Calculated properties

Formula & Space group & Theory & Mean in-plane me* (r²SCAN) [m0] \\
\hline
Mg2P2Se6 & No. 148 & derived from a calculation of effective masses (r2SCAN on HSE06+D3's structure, without spin-orbit coupling) & 0.43 \\
SbOI & No. 64 & r²SCAN & 0.24 \\
GaTeI & Pnnm & derived from a calculation of effective masses (r2SCAN on HSE06+D3's structure, without spin-orbit coupling) & 0.33 \\
Hg2P2Se6 & R-3 & derived from a calculation of effective masses (r2SCAN on HSE06+D3's structure, without spin-orbit coupling) & 0.13 \\
α-ZrNI & Pmmn & derived from a calculation of effective masses (r2SCAN on HSE06+D3's structure, without spin-orbit coupling) & 0.31 \\
GaSeCl & No. 29 & derived from a calculation of effective masses (r2SCAN on HSE06+D3's structure, without spin-orbit coupling) & 0.41 \\
NbO2I & P21/m & derived from a calculation of effective masses (r2SCAN on HSE06+D3's structure, without spin-orbit coupling) & 0.58 \\
Cd2SeBr2 & No. 119 & derived from a calculation of effective masses (r2SCAN on HSE06+D3's structure, without spin-orbit coupling) & 0.22 \\